SrCaGe (space group No. 62), constrained to the SrCaSn lattice by DFT-PBE → mean distance to the nearest neighbour 3.260 Å, mean distance from the Ge site to its 9 nearest neighbours 3.461 Å